According to r²SCAN+rVV10, a bilayer of α-In2Se3-type In2Te3 (fourfold side up) on α-In2Se3-type In2Te3 (fourfold side down) sliding from AbBcA BaCcB to AbBcA CbAaC stacking (sites lettered from the bottom, anions in capitals) (remark: not checked against measurements; a layer's own planes slip at some shifts, so it may keep its form only by symmetry) has an energy of a shear domain wall (Frenkel-Kontorova model) of 0.700 eV/nm, an energy of a tensile domain wall (Frenkel-Kontorova model) of 1.264 eV/nm and a width of a tensile domain wall (Frenkel-Kontorova model) of 6.02 nm.
At the optB86b-vdW level, parallel bilayer GaS sliding from the AbbA BccB to the AbbA CaaC configuration (ε_biaxial = -4%, registry given bottom first, anions in caps) (remark: not checked against measurements) shows an energy of a shear domain wall (Frenkel-Kontorova model) of 0.674 eV/nm, an energy of a tensile domain wall (Frenkel-Kontorova model) of 1.135 eV/nm and a width of a tensile domain wall (Frenkel-Kontorova model) of 8.14 nm.
According to optB86b-vdW, a bilayer of MoSSe (S-Mo-Se from the bottom) on MoSSe (Se-Mo-S from the bottom) sliding from AbA BcB to AbA CaC stacking (at -4% biaxial strain, sites lettered from the bottom, anions in capitals) (remark: not checked against measurements; sensitive to the choice of valence shells) has an energy of a shear domain wall (Frenkel-Kontorova model) of 1.027 eV/nm, an energy of a tensile domain wall (Frenkel-Kontorova model) of 1.631 eV/nm and a width of a tensile domain wall (Frenkel-Kontorova model) of 7.05 nm.
According to r²SCAN+rVV10, two WSSe layers sliding from AbA BcB to AbA CaC stacking, the top one S-W-Se and the bottom one Se-W-S from below (ε_biaxial = -4%, registry given bottom first, anions in caps) (remark: not checked against measurements) has an energy of a shear domain wall (Frenkel-Kontorova model) of 1.046 eV/nm, an energy of a tensile domain wall (Frenkel-Kontorova model) of 1.647 eV/nm and a width of a tensile domain wall (Frenkel-Kontorova model) of 7.99 nm.